Computed values

Formula; Case; Theory; Bond angle θ(Si-H-Pd) [degrees]
Si-I; Pd_Si-H_i associate, charge +1, Cs symmetry, atom: the defect's H, with 1 Si and 1 Pd as neighbours; DFT-r2SCAN; 96